Relaxed structures from a DFT study of these cases:
- H2 adsorbed on TiN(111), with a full layer of O in the places of the next N, and H on one O in three, carrying the product of O-H* + MoO2Br2 → O-MoO2Br* + HBr
- the reaction MoO2Br* + H2 → MoHOBr(OH)* on TiN(111), with a full layer of O in the places of the next N, and H on one O in three, carrying the product of O-H* + MoO2Br2 → O-MoO2Br* + HBr
- the reaction MoO2Br* + H2 → MoHO2* + HBr on TiN(111), with a full layer of O in the places of the next N, and H on one O in three, carrying the product of O-H* + MoO2Br2 → O-MoO2Br* + HBr

They can include metastable forms and reference structures, such as a clean host or a free molecule. Learned potentials proposed many of the starting structures, and made any amorphous part.

A slab (H4MoN36O26Ti48, net moment 0.6 μB), relaxed in r2SCAN+rVV10 with the first 48 atoms held:
115
Lattice="10.3475 0 0 -5.1737 8.9612 0 0 0 27.5" pbc="T T F"
O 1.725 0 6
O 6.898 0 6
O -0.862 1.494 6
O 4.312 1.494 6
O 1.725 2.987 6
O 6.898 2.987 6
O -0.862 4.481 6
O 4.312 4.481 6
O -3.449 5.974 6
O 1.725 5.974 6
O -0.862 7.468 6
O 4.312 7.468 6
Ti 3.449 0 6.95
Ti 8.623 0 6.95
Ti 0.862 1.494 6.95
Ti 6.036 1.494 6.95
Ti -1.725 2.987 6.95
Ti 3.449 2.987 6.95
Ti 0.862 4.481 6.95
Ti 6.036 4.481 6.95
Ti -1.725 5.974 6.95
Ti 3.449 5.974 6.95
Ti -4.312 7.468 6.95
Ti 0.862 7.468 6.95
N 0 0 8.169
N 5.174 0 8.169
N 2.587 1.494 8.169
N 7.761 1.494 8.169
N 0 2.987 8.169
N 5.174 2.987 8.169
N -2.587 4.481 8.169
N 2.587 4.481 8.169
N 0 5.974 8.169
N 5.174 5.974 8.169
N -2.587 7.468 8.169
N 2.587 7.468 8.169
Ti 1.725 0 9.389
Ti 6.898 0 9.389
Ti -0.862 1.494 9.389
Ti 4.312 1.494 9.389
Ti 1.725 2.987 9.389
Ti 6.898 2.987 9.389
Ti -0.862 4.481 9.389
Ti 4.312 4.481 9.389
Ti -3.449 5.974 9.389
Ti 1.725 5.974 9.389
Ti -0.862 7.468 9.389
Ti 4.312 7.468 9.389
N 8.623 0 10.61
N 0.864 1.498 10.608
N 6.034 1.493 10.609
N -1.719 2.988 10.607
N 3.452 2.986 10.614
N 0.865 4.483 10.612
N 6.03 4.476 10.612
N -1.728 5.977 10.612
N 3.445 5.975 10.614
N 0.864 7.467 10.612
N 6.035 7.468 10.612
N -1.726 8.958 10.616
Ti 0.006 0.002 11.821
Ti 5.174 0.003 11.84
Ti 2.58 1.493 11.845
Ti 7.75 1.501 11.807
Ti 0.009 2.996 11.837
Ti 5.175 2.974 11.835
Ti 2.589 4.47 11.835
Ti 7.754 4.477 11.832
Ti -0.01 5.98 11.823
Ti 5.172 5.972 11.834
Ti -2.596 7.464 11.83
Ti 2.591 7.482 11.845
N 9.484 1.485 13.042
N -0.849 4.482 13.042
N 4.331 1.509 13.072
N 1.709 2.985 13.069
N 6.879 2.988 13.051
N 4.309 4.483 13.075
N -3.444 5.996 13.064
N 1.717 5.963 13.077
N -0.857 7.47 13.074
N 4.302 7.451 13.053
N -3.443 8.954 13.07
N 1.723 8.951 13.058
Ti 3.502 0.063 14.247
Ti 6.093 1.438 14.246
Ti 8.596 3.012 14.193
Ti 6.074 4.551 14.241
Ti -1.69 5.907 14.242
Ti 3.456 8.93 14.244
Ti 0.901 1.475 14.282
Ti 3.379 2.991 14.252
Ti 0.861 4.468 14.302
Ti 3.448 5.962 14.34
Ti 0.852 7.449 14.342
Ti 5.953 7.496 14.253
O 2.596 1.484 15.247
O 7.758 4.481 15.234
O 2.581 7.463 15.237
O 10.323 0.038 15.265
O 2.588 4.482 15.257
O -0.011 5.973 15.256
O 5.169 5.974 15.251
O 0.01 8.955 15.254
O 7.838 1.502 15.357
O -0.067 2.921 15.351
O 5.19 2.988 15.384
O -2.589 7.468 15.377
H 5.2 3.002 16.349
H -2.58 7.459 16.341
Mo 9.084 2.093 16.944
H 8.684 0.562 17.559
O 0.425 1.869 17.8
O 8.144 3.064 17.913
H 0.473 1.215 18.505
